Formula	Symmetry	System	Method	Remark	Result	lab value
MoC	P-6m2	cleavage on the (0001) plane, WC-type structure, with a stepped cut in a cell of 5.82 × 5.82 Å at 60°	r2SCAN+rVV10 on r2SCAN geometries	not checked against measurements	relaxed work of separation (both faces together, for the lowest structure found in r2SCAN) 7.50 J/m²	-
the gas-phase reaction Ti(N(CH3)2)4 + cyclo[NHSiH2NHSiH2] → Ti(NHSiH2NHSiH2N(CH3)2)(N(CH3)2)3	-	second reactant: a molecular model of a silazane ring of two Si; surface modeled: silicon nitride	ωB97X-D3(BJ)	a structure keeps a stray imaginary mode	reaction entropy at 298 K and 1 bar -177.7 J/(mol K); zero-point contribution to the reaction enthalpy 8.9 kJ/mol	-
the reaction Al(C2H5)(CH3)* → Al(CH3)* + C2H5* on Al-terminated D023-ZrAl3(110)	-	-	r2SCAN+rVV10//rev-vdW-DF2	this method puts whole depositions too far uphill	reaction energy (each species adsorbed separately) -0.26 eV	-
reactant complex of the gas-phase ligand exchange Ir(EtCp)(CO)2 + AlCl3 → IrCl(CO)2 + Al(EtCp)Cl2	-	2S+1 = 1	PW6B95-D3(BJ)//ωB97X-D3(BJ)	not checked against measurements	enthalpy at 298 K relative to the separated reactants -133.8 kJ/mol	-
clean cobalt (0001) surface	-	ordered monolayer of the carboxylic acid C12H24O3 (R-COOH → RCOO* + ½ H2, R = 11-hydroxyundecyl), molecules packed at 4.76 per nm², 1 to a cell	optB88-vdW on rev-vdW-DF2 geometries	not checked against measurements; noisy by about 0.05 eV	work function of the uncoated surface 5.24 eV	-
copper	No. 225	Mn-Ti pair (Mn on Cu's site and Ti on Cu's site), supercell of 108 sites, antiferromagnetically aligned pair, relaxed distance 2.67 Å, unrelaxed 2.53 Å, 4 shared host neighbours	r2SCAN	-	shortest Ti-Cu distance 2.53 Å; displacement of Ti off the lattice site 0.06 Å	-
bond-breaking step HCHO* → HCO* + hydrogen adatom on iridium (111) with a preadsorbed CH2CHCH2 density of 2.9 nm⁻²	-	simulation cell of 1.03 nm² in the surface plane	r2SCAN+rVV10//rev-vdW-DF2	the same calculation in rev-vdW-DF2 missed its lab check on clean surfaces' barriers; any barrier to entering the layer is left out; the saddle is mainly another motion than the bond's breaking	energy of the transition state relative to the gas-phase reactant -1.21 eV	-
reaction Mo((CH3)3CN)2(N(CH3)2)2(g) + 2 SiH3N(CH3)2(g) → MoSi2(s) + 2 CH3C(CH2)CH3(g) + 2 CH3NCH2(g) + 4 HCN(g) + 9 H2(g)	-	-	ωB97M(2) with measured sublimation enthalpies and rev-vdW-DF2's formation energy of the solid	the same calculation in ωB97M-V missed its lab check	reaction enthalpy at 298 K 7.54 eV	-
clean β-Ga2O3(010)	-	reaction GaCl3(CH3CN)* + CH3CN(g) → GaCl3(CH3CN)2* at a top Ga atom (originally bonded to 3 O), lateral cell area of 1.37 nm²	RPBE//r2SCAN+rVV10	not checked against measurements; a state may be metastable; the surface is metastable, as it has a lower form	reaction energy of the ligand's uptake 0.39 eV	-
ferroelectric orthorhombic hafnium dioxide	-	(Vac_O–Ti_Hf) defect complex, charge -1, spin 1/2, on the O site with 4 Hf at a mean 2.18 Å, about C1 symmetry, nucleus: O with 1 Ti at 2.09 Å and 3 Hf at 2.15 to 2.27 Å, 2.09 Å from the atom with the most spin	r2SCAN on HSE06 geometries	the electron may be partly the host's own; in a test radical the isotropic part was over 25% off the all-electron value	isotropic ¹⁷O hyperfine coupling a 1.94 MHz; axial ¹⁷O hyperfine coupling b (A∥ = a + 2b) -1.83 MHz	-
bixbyite indium sesquioxide	-	(F_i–Ga_In) defect complex, charge 0, spin 1/2, on the In site with 6 O at a mean 2.18 Å, about C1 symmetry, nucleus: In with 6 O at 2.13 to 2.24 Å, 4.47 Å from the atom with the most spin	r2SCAN on HSE06 geometries	-	quadrupole coupling eQVzz/h of ¹¹⁵In 130 MHz; net spin on the atom (in its Voronoi cell) 0.002 electrons	-
amorphous gallium zinc oxide with an atomic Ga:Zn ratio of 1:1	-	Ga atom (bonded to 4 O; 2.93 Å from the defect) at interstitial H (charge -1; as a hydroxyl; nearest metals Zn at 2.4 Å, Ga at 2.5 Å, Ga at 2.6 Å, Zn at 2.6 Å and Ga at 2.9 Å)	LAK on r2SCAN geometries	such values missed their lab check; a learned potential made the glass; metals trap two of the electrons	quadrupole coupling C_Q of ⁷¹Ga -19.6 MHz	-
nickel (112) surface	No. 225	unreconstructed (111) vicinal	RPBE on rescaled PBEsol geometries	not checked against measurements	surface energy 1.96 J/m2	Ni (Fm-3m): mean surface energy 1.94 J/m² (at melting point, in vacuum, zero creep)
the reaction CH2NH2* → CH2* + NH2* on Si/Ti-terminated Ti5Si3(0001)	-	-	rev-vdW-DF2	not checked against measurements; the program warned about an electronic state	reaction energy (each species adsorbed separately) -0.80 eV	-
α-cristobalite SiO2(101) with 4.9 single silanols per nm²	-	N atom (in H5N2Si; bonded to 2 H and N; accepting an H bond from O, donating an H bond to O) of the adsorbed product of the step O-SiH3* + N2H4 → O-SiH2(NHNH2)* + H2 (earlier: SiH3(NiPr2) binds at O-H and loses NiPr2 as HNiPr2), coverage 0.61 per nm²	r2SCAN on r2SCAN+rVV10 geometries	the product may have lower forms	Bader charge of N (ground state) -0.82 e; Bader charge of N (with the core hole, counting its charge) -0.93 e; adsorbate's gain of Bader electrons with the core hole (which overstates the charge transfer) 0.13	-
rutile cell of 16 TiO2 formula units in which 1 Be and 2 Sb occupy Ti sites	-	lowest-energy configuration found, relaxed to zero stress, space group P1, ideal rutile axes with a ≤ b, single domain at 0 K and constant strain	r2SCAN+rVV10 with PBEsol's Born charges and ε∞	this method missed its lab check; the rutile cell is partly reconstructed; the rutile cell can't hold a distortion that may lower it; the cell is polar, so this may be a frozen ferroelectric's response; undoped rutile TiO2 comes out much too soft	mean static permittivity 108; static permittivity along a 89.3; static permittivity along b 89.9; static permittivity along c 144	-